Calculated properties

4H-SiC, F_C, 4H polytype, -1 charge state, C site with 4 Si neighbors at 1.88–1.90 Å / DFT (r2SCAN) (remark: such values missed their lab check; the frozen core may make Si's shifts 10 to 20% too large) / Si 2p initial-state CLS (binding-energy scale, perfect-crystal reference) of one atom at a distance of 4.3 Å from the defect centre -0.45 eV / Si 2p core-electron binding energy shift ΔCEBE referenced to defect-free bulk (initial-state model, mean of 2 atoms at a distance of 4.7 Å from the defect centre) -0.38 eV
Si, Al_Si-Zn_Si associate, defect charge of -1 / DFT (r2SCAN) (remark: such values missed their lab check; one k-point can split like atoms by about 0.3 eV; the frozen core may make Si's shifts 10 to 20% too large) / Si 2p core-electron binding energy shift ΔCEBE referenced to defect-free bulk (initial-state model, mean of 2 atoms at a distance of 4.9 Å from the defect centre) -0.12 eV / Si 2p initial-state CLS (binding-energy scale, perfect-crystal reference) of one atom at a distance of 5.0 Å from the defect centre -0.16 eV